DFT results

Formula  Space group  Functional  Color coordinate L*  a* value  CIELAB b* (+ yellow, − blue)  C*_ab
tetragonal ScNi2Si2  P4/nmm  r2SCAN  72  4  -2  4
tetragonal Ba2Cu6As5  I4/mmm  r2SCAN  61  13  7  15